DFT results

Compound  Space group  Case  Method  Result
V₄W₃  C2/m, no. 12  -  DFT-PBEsol  lattice constant a 7.463 Å; b 4.312 Å; c-axis lattice parameter 6.618 Å; D_calc 12.70 g cm⁻³; average nearest-neighbour interatomic distance 2.622 Å; mean V–neighbor distance (8 nearest neighbors) 2.637 Å
Rh₃Mg₂Ga  P4/mmm, no. 123  -  DFT-r2SCAN  lattice constant a 3.046 Å; c-axis lattice parameter 9.229 Å; D_calc 8.281 g cm⁻³; average nearest-neighbour interatomic distance 2.621 Å; mean Ga–neighbor distance (8 nearest neighbors) 2.584 Å
Re₃SnS₄Te₄  R3m, no. 160  bismuth substituting for tellurium (next to 2 Re and 1 Sn), 1 in 16  DFT-r2SCAN  lattice constant a 7.097 Å; c-axis lattice parameter 20.83 Å; average bond length at the dopant site (3 nearest neighbors) 2.906 Å; relative change in mean atomic volume 0.593 %
ZrPdAg  P4/nmm  -  DFT-r2SCAN  lattice constant a 3.404 Å; c-axis lattice parameter 9.439 Å